DFT results

wurtzite AlN with In on 16.7% of the cation sites ((0001) film at 0% biaxial strain, one quasi-random Al40In8N48 cell, single domain) was studied in r2SCAN+rVV10 (remark: not checked against measurements), where its piezoelectric coefficient e33 equals 1.37 C m⁻², its piezoelectric coefficient e31 equals -0.60 C m⁻², its piezoelectric coefficient e15 equals -0.36 C m⁻² and its substrate-clamped piezoelectric coefficient (e31,f) equals -1.00 C m⁻².

A free-standing 1.47 nm diameter [100] nanowire of IrAl (space group Pm-3m) (38 atoms per repeat, as Al19Ir19) was studied in RPBE on rescaled r2SCAN geometries, where its electronic density of states at the Fermi energy, N(E_F) equals 0.380 states/(eV atom).

The etch step (*O)2SiF2 + HF(g) + NH3(g) → (*O)SiF3 + *OH + NH3(g) (HF breaking the Si-O back bond, with NH3 as the proton's relay; once the site has reacted with 1 HF) on α-cristobalite SiO2(101) with a surface fluorine density of 4.9 nm⁻² (1.63 nm² surface cell) was studied in r2SCAN+rVV10 (remark: the saddle covers only a later part of the step), where its Si-F distance at the transition state (a bond that the reaction forms) equals 1.58 Å, its N-H distance at the transition state (a bond that the reaction forms) equals 1.02 Å, its O-H distance at the transition state (a bond that the reaction forms) equals 1.25 Å, its fluorine–hydrogen separation in the transition state for the bond that breaks equals 3.63 Å, its nitrogen–hydrogen separation in the transition state for the bond that breaks equals 1.25 Å and its silicon–oxygen separation in the transition state for the bond that breaks equals 2.30 Å.

Within ωB97X-D3(BJ), gaseous SbHCl2 (name: dichlorohydridoantimony) is found to have a distance between the antimony and hydrogen atoms of 1.705 Å, a centre-to-ligand Sb–Cl distance of 2.330 Å, a Cl–Sb–Cl angle of 98 deg and an angle between the Sb–Cl and Sb–H bonds of 93 deg.

an unsupported (-101) nanosheet comprising 8 cationic layers of m-HfO2 (P21/c) (clean surface, 1×2 supercell) was studied in r2SCAN+rVV10 (remark: the same calculation in HSE06 missed its lab check; the k-mesh can miss a band edge), where its ionisation potential from the bulk valence band maximum averaged over the two faces equals 7.04 eV.

Within PBEsol, the band of the antisymmetric Si-Cl stretch of Cl bonded to Si (mixed with the skeletal bend at Si bonded to three Cl and O; 2 modes per cell) at the reacting site after the step O-H* + SiCl4 → O-SiCl3* + HCl on hydroxylated α-Al2O3(0001) (15.3 bridging OH/nm²) (cell area 1.4 nm²) (remark: not checked against measurements; the product may have lower forms; less sure, as it couples to atoms that were held) is found to have an IR intensity per cell from the dynamic dipole normal to the surface of 3.9 km/mol.

the decomposition of the MoF adsorbate to Mo and F adatoms on silicon-terminated tetragonal MoSi2(112) was studied in rev-vdW-DF2 (remark: this method missed its lab check), where its transition-state energy relative to the adsorbed reactant equals 0.64 eV.

Within HSE06 on r2SCAN geometries, an In atom (bonded to 5 O; to 6 O without the defect; 3.15 Å from the defect) at interstitial H (charge -1; as H on metal; nearest metals In at 1.8 Å, In at 2.1 Å, In at 2.9 Å, In at 2.9 Å and In at 3.2 Å) in amorphous In-Ga-Zn oxide (In:Ga:Zn = 10:1:1) (remark: such values missed their lab check, which had only other elements; a learned potential made the glass; usually not the lowest form at this charge) is found to have an indium-115 quadrupolar coupling C_Q of 112 MHz.

A Ga atom (neighbours O at 1.79, 1.79 and 1.83 Å; nearest metal In at 2.90 Å; 2.42 Å from the defect) at an O vacancy (charge +1; the missing O was bonded to 2 Ga and 1 Zn; nearest metals Zn at 2.0 Å, Ga at 2.3 Å, Ga at 2.4 Å, Ga at 3.0 Å and In at 3.4 Å) in amorphous In-Ga-Zn oxide (In:Ga:Zn = 1:3:2) was studied in r2SCAN (remark: not checked against measurements; a learned potential made the glass; this method's Ga and In couplings were 30 to 70% too small in two measured radicals; the isotropic part lacks core polarization; this form is never the stable one in HSE06), where its ⁶⁹Ga isotropic HFC constant equals 774 MHz, its principal hyperfine parameter A_ii(⁶⁹Ga), smallest by absolute value equals 725 MHz, its principal ⁶⁹Ga HFCC (middle in magnitude) equals 731 MHz and its principal value of A(⁶⁹Ga) with the largest magnitude equals 865 MHz.

An O atom (bonded to 3 Ga at 1.88 to 1.89 Å) in a-InGaO (In:Ga = 1:5) (pristine structure from quench run 1) was studied in LAK on r2SCAN geometries (remark: such values missed their lab check; a learned potential made the glass), where its C_Q (e²qQ/h) of ¹⁷O equals 5.25 MHz.

the gas-phase dissociative ionization e⁻ + IrCp(CO)(OH2) → IrCp(OH2) + CO⁺ + 2 e⁻ was studied in B2GP-PLYP-D3(BJ)//ωB97X-D3(BJ) (remark: not checked against measurements; a ground state's spin is unsure), where its thermochemical threshold at 0 K equals 17.19 eV.

The Zn_Si defect in β-Si3N4 (charge 0, spin 1, about Cs symmetry, nucleus: N with 3 Si at 1.73 to 1.76 Å, 2.84 Å from the atom with the most spin, mean of 2 alike) was studied in DD-PBE0 on HSE06 geometries, where its ¹⁴N isotropic hyperfine coupling constant equals 2.55 MHz, its nitrogen-14 anisotropic hyperfine parameter (A∥ − a)/2 equals 2.15 MHz, its C_Q(¹⁴N) equals -1.62 MHz and its spin density integrated over the atom's Voronoi cell equals 0.073 electrons.

HfCl4 adsorbed on a full inhibitor layer of butanal (bound by butanal → C4H7O* + ½ H2; 3.8 per nm²), less one molecule per cell, on bare Ru(0001) surface (1.57 nm² supercell, gas pressure 10 Pa) was studied in transition-state theory on optB88-vdW//r2SCAN+rVV10 (remark: not checked against measurements; the inhibitors move aside, over an unknown barrier; with estimated vibrations), where its lg θ_eq for molecular adsorption at 250 °C, with no reactions considered equals 0.0.

the gas-phase reaction Ru(EtCp)2 → Ru(cyclo[C(CH2)CHCHCHCH])(EtCp) + CH3 was studied in r2SCAN+rVV10//PBE0-D3(BJ) (remark: not checked against measurements), where its ΔH_rxn at 298 K equals 299.2 kJ mol⁻¹.

an isolated pair of neutral Si and Ar atoms (lowest electronic state found, relative to the separate atoms) was studied in scalar-relativistic MP2 (remark: not checked against measurements), where its pair interaction energy at an interatomic distance of 0.45 Å equals 865.4 eV, its pair interaction energy at an interatomic distance of 0.5 Å equals 641.9 eV, its pair interaction energy at an interatomic distance of 0.6 Å equals 379.6 eV, its pair interaction energy at an interatomic distance of 0.7 Å equals 243.9 eV, its pair interaction energy at an interatomic distance of 0.8 Å equals 167.1 eV and its pair interaction energy at an interatomic distance of 0.9 Å equals 117.0 eV.

Within ωB97X-D3(BJ), gaseous Y(tBu)Cl2 (name: (tert-butyl)dichloroyttrium) is found to have a Hirshfeld partial charge on yttrium of 0.76 e, a Hirshfeld (stockholder) charge of the tertiary butyl group of -0.10 e and a Hirshfeld atomic charge of each Cl of -0.33 e.